Computed values

formula; system; theory; remark; result
the gas-phase reaction MoO2Br2 + C6H5OH → MoO2(OC6H5)Br + HBr; "second reactant: a molecular model of a phenolic hydroxyl; surface modeled: an oxidised carbon mask, or a resist"; PW6B95-D3(BJ)//ωB97X-D3(BJ); not checked against measurements; 298 K reaction enthalpy 18.2 kJ mol⁻¹
gas-phase reaction Rh(hfac)(chd) + NH3 → Rh(NH2)(chd) + Hhfac; chd: 1,3-cyclohexadiene, hfac: hexafluoroacetylacetonato; CCSD(T)//PBE0-D3(BJ); not checked against measurements; ΔH_298K for the reaction 162.9 kJ mol⁻¹